First-principles data

Compound & Space group & System & Method & Remark & Result \\
\hline
I$_{3}$NdO$_{9}$ & P2$_{1}$/c, no. 14 & N substitutional on O (N$_\text{O}$), Wyckoff 4e, x = 0.36, y = 0.09, z = 0.95 & r2SCAN with HSE06 band edges & further charges may be stable & number of singly occupied orbitals in the +3 charge state 0.00; number of singly occupied orbitals in the +1 charge state 0.00; number of singly occupied orbitals in the 0 charge state 1; number of singly occupied orbitals in the -1 charge state 0.00 \\
ILi$_{2}$O$_{6}$Sc & R3, no. 146 & O vacancy (V$_\text{O}$), crystallographic site 9b, atomic coordinates (0.05, 0.68, 0.29) & r2SCAN with HSE06 band edges & further charges may be stable & number of singly occupied orbitals in the +2 charge state 0.00; number of singly occupied orbitals in the +1 charge state 1; number of singly occupied orbitals in the 0 charge state 0.00 \\
Ca$_{2}$Ge$_{3}$O$_{8}$ & C2/m, no. 12 & Ge on the Ca site (Ge$_\text{Ca}$) & r2SCAN with HSE06 band edges & further charges may be stable & number of singly occupied orbitals in the +2 charge state 0.00; number of singly occupied orbitals in the +1 charge state 1; number of singly occupied orbitals in the 0 charge state 0.00 \\
MgSe$_{3}$Zn$_{2}$ & Cc, no. 9 & Li substitutional on Zn (Li$_\text{Zn}$), on the 4a site, fractional coordinates 0.0, 0.25, 0.5 & r2SCAN with HSE06 band edges & further charges may be stable & number of singly occupied orbitals in the 0 charge state 1; number of singly occupied orbitals in the -1 charge state 0.00 \\
Mg3MoN4 & Pmn21 & interstitial N & r2SCAN with HSE06 band edges & further charges may be stable & number of singly occupied orbitals in the +3 charge state 0.00; number of singly occupied orbitals in the +2 charge state 1; number of singly occupied orbitals in the +1 charge state 0.00; number of singly occupied orbitals in the 0 charge state 1; number of singly occupied orbitals in the -1 charge state 0.00; number of singly occupied orbitals in the -3 charge state 0.00 \\
GeO$_{8}$Zr$_{3}$ & I$\bar{4}$2m, no. 121 & Al substitutional on Zr (Al$_\text{Zr}$), Wyck. 4d, x/a = 0, y/b = 0.5, z/c = 0.25 & r2SCAN with HSE06 band edges & further charges may be stable & number of singly occupied orbitals in the +2 charge state 1; number of singly occupied orbitals in the -1 charge state 0.00 \\
Ga$_{4}$Sb$_{2}$SeSn & I$\bar{4}$2m, no. 121 & Sn vacancy (V$_\text{Sn}$) & r2SCAN+rVV10 with HSE06 band edges & - & number of singly occupied orbitals in the 0 charge state 0.00; number of singly occupied orbitals in the -1 charge state 1; number of singly occupied orbitals in the -2 charge state 0.00 \\
weberite-type La3TaO7 & Cmcm & O vacancy, site 16h at 0.12 0.32 0.53 & r2SCAN with HSE06 band edges & further charges may be stable; By its imaginary polar vibration the perfect crystal would distort at 0 K, and these numbers are for the undistorted form & number of singly occupied orbitals in the +2 charge state 0.00; number of singly occupied orbitals in the +1 charge state 1; number of singly occupied orbitals in the -1 charge state 1 \\
Ca$_{2}$Ge$_{7}$O$_{16}$ & P$\bar{4}$b2, no. 117 & N substitutional on O (N$_\text{O}$), 8i position, fractional coordinates 0.07, 0.86, 0.34 & r2SCAN with HSE06 band edges & - & number of singly occupied orbitals in the +1 charge state 0.00; number of singly occupied orbitals in the 0 charge state 1; number of singly occupied orbitals in the -1 charge state 0.00 \\
Br$_{3}$In & R$\bar{3}$, no. 148 & In vacancy (V$_\text{In}$) & r2SCAN+rVV10 with HSE06 band edges & - & number of singly occupied orbitals in the +3 charge state 0.00; number of singly occupied orbitals in the +1 charge state 0.00; number of singly occupied orbitals in the 0 charge state 1; number of singly occupied orbitals in the -2 charge state 1; number of singly occupied orbitals in the -3 charge state 0.00 \\
monoclinic ScCoSm$_2$O$_6$ & P2$_1$/c & $\mathrm{N_{O}}$, Wyckoff 4e, x = 0.14, y = 0.21, z = 0.45 & r2SCAN with HSE06 band edges & - & number of singly occupied orbitals in the +1 charge state 2; number of singly occupied orbitals in the 0 charge state 1; number of singly occupied orbitals in the -1 charge state 0.00 \\
N$_{2}$WZn & P6$_{3}$/mmc, no. 194 & Zn on the W site (Zn$_\text{W}$) & r2SCAN with HSE06 band edges & - & number of singly occupied orbitals in the -1 charge state 3; number of singly occupied orbitals in the -2 charge state 2 \\
Ag$_{2}$BeGeS$_{4}$ & I$\bar{4}$, no. 82 & Be vacancy (V$_\text{Be}$) & r2SCAN with HSE06 band edges & further charges may be stable & number of singly occupied orbitals in the +2 charge state 0.00; number of singly occupied orbitals in the +1 charge state 1; number of singly occupied orbitals in the -1 charge state 1; number of singly occupied orbitals in the -2 charge state 0.00 \\
BaO$_{3}$Si & R$\bar{3}$m, no. 166 & O vacancy (V$_\text{O}$), Wyckoff site 18h, x = 0.14, y = 0.86, z = 0.56 & r2SCAN with HSE06 band edges & further charges may be stable & number of singly occupied orbitals in the +2 charge state 0.00; number of singly occupied orbitals in the +1 charge state 1; number of singly occupied orbitals in the 0 charge state 0.00 \\
AgGaGeS4 & I-4 & Sb on Ge's site & r2SCAN with HSE06 band edges & - & number of singly occupied orbitals in the +1 charge state 0.00; number of singly occupied orbitals in the 0 charge state 1; number of singly occupied orbitals in the -1 charge state 0.00 \\
α-YSF & P4/nmm & Eu on Y's site & r2SCAN with HSE06 band edges & - & number of singly occupied orbitals in the 0 charge state 6; number of singly occupied orbitals in the -1 charge state 7 \\
monoclinic O$_{6}$SbScSr$_{2}$ & - & Sr on the Sc site (Sr$_\text{Sc}$) & r2SCAN with HSE06 band edges & further charges may be stable & number of singly occupied orbitals in the 0 charge state 1; number of singly occupied orbitals in the -1 charge state 0.00 \\
ZnAs2 & P21/c & C on As's site, site 4e at 0.07 0.74 0.89 & r2SCAN with HSE06 band edges & - & number of singly occupied orbitals in the 0 charge state 1; number of singly occupied orbitals in the -1 charge state 0.00 \\
Sb2S3 & C2/m & Mn on Sb's site, site 4i at 0.13 0 0.49 & r2SCAN+rVV10 with HSE06 band edges & further charges may be stable & number of singly occupied orbitals in the +1 charge state 3; number of singly occupied orbitals in the 0 charge state 4; number of singly occupied orbitals in the -1 charge state 5 \\
RbS$_{2}$Y & R$\bar{3}$m, no. 166 & Y vacancy (V$_\text{Y}$) & r2SCAN+rVV10 with HSE06 band edges & further charges may be stable & number of singly occupied orbitals in the +3 charge state 0.00; number of singly occupied orbitals in the +1 charge state 0.00; number of singly occupied orbitals in the -2 charge state 1; number of singly occupied orbitals in the -3 charge state 0.00 \\
Ag$_{2}$AsO$_{6}$V & P$\bar{1}$, no. 2 & As on the vanadium site (As$_\text{V}$) & r2SCAN with HSE06 band edges & further charges may be stable & number of singly occupied orbitals in the +1 charge state 1; number of singly occupied orbitals in the 0 charge state 0.00 \\
AlGaO$_{3}$ & Pna2$_{1}$, no. 33 & Si substitutional on Ga (Si$_\text{Ga}$), on the 4a site, fractional coordinates 0.18, 0.15, 0 & r2SCAN with HSE06 band edges & further charges may be stable & number of singly occupied orbitals in the +1 charge state 0.00; number of singly occupied orbitals in the 0 charge state 1 \\
Ba$_{2}$O$_{4}$Ti & P2$_{1}$/c, no. 14 & K substitutional on Ba (K$_\text{Ba}$), Wyckoff 4e, x = 0.31, y = 0.16, z = 0.07 & r2SCAN with HSE06 band edges & - & number of singly occupied orbitals in the +1 charge state 0.00; number of singly occupied orbitals in the 0 charge state 1; number of singly occupied orbitals in the -1 charge state 0.00 \\
AsCaFMgO$_{4}$ & C2/c, no. 15 & Mg vacancy (V$_\text{Mg}$) & r2SCAN with HSE06 band edges & - & number of singly occupied orbitals in the +2 charge state 2; number of singly occupied orbitals in the -1 charge state 1; number of singly occupied orbitals in the -2 charge state 0.00 \\
Cu$_{2}$MgS$_{4}$Si & Pmn2$_{1}$, no. 31 & P substitutional on Si (P$_\text{Si}$) & r2SCAN with HSE06 band edges & - & number of singly occupied orbitals in the +1 charge state 0.00; number of singly occupied orbitals in the 0 charge state 1; number of singly occupied orbitals in the -1 charge state 0.00; number of singly occupied orbitals in the -2 charge state 1 \\
Mg$_{3}$O$_{6}$Te & R$\bar{3}$, no. 148 & interstitial O (O$_\text{i}$) & r2SCAN with HSE06 band edges & - & number of singly occupied orbitals in the +2 charge state 0.00; number of singly occupied orbitals in the +1 charge state 1; number of singly occupied orbitals in the 0 charge state 0.00; number of singly occupied orbitals in the -2 charge state 0.00 \\
AlAuSe$_{2}$ & Ibam, no. 72 & Ni substitutional on Al (Ni$_\text{Al}$) & r2SCAN+rVV10 with HSE06 band edges & - & number of singly occupied orbitals in the -1 charge state 2; number of singly occupied orbitals in the -2 charge state 1 \\
cubic O$_{3}$Y$_{2}$ & - & F substitutional on O (F$_\text{O}$) & r2SCAN with HSE06 band edges & further charges may be stable & number of singly occupied orbitals in the +1 charge state 0.00; number of singly occupied orbitals in the 0 charge state 1 \\
SrSnSi3O9 & P-6c2 & Li on Sr's site & r2SCAN with HSE06 band edges & further charges may be stable & number of singly occupied orbitals in the 0 charge state 1; number of singly occupied orbitals in the -1 charge state 0.00 \\
La$_{2}$O$_{6}$PtZn & P2$_{1}$/c, no. 14 & Zn vacancy (V$_\text{Zn}$) & r2SCAN with HSE06 band edges & further charges may be stable & number of singly occupied orbitals in the -1 charge state 1; number of singly occupied orbitals in the -2 charge state 0.00 \\
Ga$_{2}$GeNa$_{2}$O$_{6}$ & C2/m, no. 12 & O vacancy (V$_\text{O}$), on the 8j site with fractional coordinates 0.22, 0.16, 0.69 & r2SCAN with HSE06 band edges & further charges may be stable & number of singly occupied orbitals in the +2 charge state 0.00; number of singly occupied orbitals in the +1 charge state 1; number of singly occupied orbitals in the 0 charge state 0.00 \\
CuGaHg$_{2}$S$_{4}$ & I$\bar{4}$, no. 82 & Hg vacancy (V$_\text{Hg}$), on the 2c site with fractional coordinates (0, 0.5, 0.25) & r2SCAN with HSE06 band edges & - & number of singly occupied orbitals in the 0 charge state 0.00; number of singly occupied orbitals in the -1 charge state 1; number of singly occupied orbitals in the -2 charge state 0.00 \\